{"formula": "the reaction Ru(acac)3* + H* → Ru(acac)2* + Hacac* on Ru(0001) precovered with 7.5 H per nm²", "case": "1.59 nm² cell, Hacac: acetylacetone (enol), acac: acetylacetonate", "xc": "harmonic transition-state theory on optB88-vdW//rev-vdW-DF2", "remark": "the same calculation in rev-vdW-DF2 missed its lab check on clean surfaces' barriers; the barrier may be too low, as DFT didn't follow the whole path; DFT didn't follow the whole path; may be too fast, as any rise to the separated fragments isn't counted", "log10(kf/s⁻¹) at 200 °C, per site at unit coverages": -0.9, "log10(kf/s⁻¹) at 300 °C, per site at unit coverages": 1.6, "log10(kf/s⁻¹) at 400 °C, per site at unit coverages": 3.3}
{"formula": "the reaction N2H4* + Br* → NH2NH* + HBr* on Mo(321)", "xc": "harmonic transition-state theory on r2SCAN+rVV10//rev-vdW-DF2", "remark": "the same calculation in rev-vdW-DF2 missed its lab check on barriers; a lower path, on which other bonds change too, may exist", "log10(kf/s⁻¹) at 200 °C, per site at unit coverages": -8.7, "log10(kf/s⁻¹) at 300 °C, per site at unit coverages": -4.9, "log10(kf/s⁻¹) at 400 °C, per site at unit coverages": -2.2, "base-10 logarithm of the per-site reverse rate constant in s⁻¹ at 300 °C and unit coverages": 9.2}